DFT results

Crystal, System, Functional, Remark, Total intrinsic atomic orbital (IAO) charge on the outer waters [e]
aqueous [B(HO2)(OH)3]⁻, "tetrahedral, singlet, ligand bound by 1 O, protonated at O; ligand, in any protonation state: peroxide", ωB97M-V/SMD//B3LYP-D4 with 12 explicit outer waters, -, -0.22
aqueous species MoO3(C6H5O)⁻, "tetrahedral, singlet, ligand bound by 1 phenolic O; ligand, in any protonation state: phenolate", ωB97M-V/SMD//B3LYP-D4 with 12 explicit outer waters, -, -0.25
[CrO3F2]²⁻ anion in water, "trigonal-bipyramidal geometry, singlet state", ωB97M-V/SMD//B3LYP-D4 with 12 explicit outer waters, -, -0.42
[MoO3F(OH)(H2O)]²⁻ anion in water, singlet octahedral complex, ωB97M-V/SMD//B3LYP-D4 with 12 explicit outer waters, -, -0.59
[Cu(C3H4N2)(H2O)2]⁺ in aqueous solution, "T-shaped, singlet, ligand bound by 1 ring N, protonated at ring N; ligand, in any protonation state: imidazole", ωB97M-V/SMD//B3LYP-D4 with 12 explicit outer waters, a structure keeps a stray imaginary mode, 0.22
aqueous [HfF(OH)(H2O)5]²⁺, "pentagonal bipyramidal, singlet", ωB97M-V/SMD//B3LYP-D4 with 12 explicit outer waters, -, 0.74
aqueous species WO3(H3SiO4)⁻, "tetrahedral, singlet, ligand bound by 1 O, protonated at O ×3; ligand, in any protonation state: silicate", ωB97M-V/SMD//B3LYP-D4 with 12 explicit outer waters, -, -0.10
[Ru(C4H4NO2)(H2O)5]²⁺(aq), "octahedral, doublet, ligand bound by 1 amide N; ligand, in any protonation state: succinimidate", ωB97M-V/SMD//B3LYP-D4 with 12 explicit outer waters, -, 0.65